Computed values

RuRh [C2] (at 4 GPa) was studied in r2SCAN, where its atomic volume equals 13.5 Å^3/atom.
Within SevenNet-l3i5 (machine-learned potential), SnGeSi2O8 [C2] (-1% uniaxial strain along [100]) is found to have an atomic volume of 16.2 Å^3/atom.